DFT results

Compound & Space group & Case & Method & Result \\
\hline
CdMnSSe & R3m, #160 & point defect Cd$_{Mn}^{0}$, 32-atom cell, from the pure elements & GGA-PBEsol & defect formation energy -0.26 eV \\
Sn4Se5S3 & Cm & - & HSE06@PBE & theoretical smallest direct gap 1.599 eV \\